Computed values

Sr3RhC3P2N (No. 6)
functional: r2SCAN
average bond length from Rh to its 3 closest atoms: 1.883 Å

Ca2MgCoRh (C2/c)
functional: PBEsol
average bond length from Rh to its 3 closest atoms: 2.565 Å
average bond length from Co to its 3 closest atoms: 2.543 Å